r2SCAN molecular dynamics gives the recoil ejection of HfF4 from the surface of fluorinated monoclinic HfO2 (001) bearing 7.6 bridge-bonded F/nm², then modified by 0.9/nm² substitutions of 2 F for an O (one trajectory at a recoil energy of 12.74 eV, collective outward-normal kick to HfF4 including bridging ligands, 3 Hf-O and 3 F-Hf surface bonds, Hf 1.70 Å below the highest atom, 1.06 nm² cell, 0 K) (remark: may be off, as the trajectory didn't conserve energy well) a kinetic energy of the HfF4 centre-of-mass motion normal to the surface after 16.79 fs of 10.70 eV, a kinetic energy of the HfF4 centre-of-mass motion normal to the surface after 37.59 fs of 7.61 eV, a kinetic energy of the HfF4 centre-of-mass motion normal to the surface after 58.58 fs of 5.51 eV, a kinetic energy of the HfF4 centre-of-mass motion normal to the surface after 85.58 fs of 3.70 eV, a kinetic energy of the HfF4 centre-of-mass motion normal to the surface after 117.35 fs of 2.71 eV and a kinetic energy of the HfF4 centre-of-mass motion normal to the surface after 154.68 fs of 2.37 eV.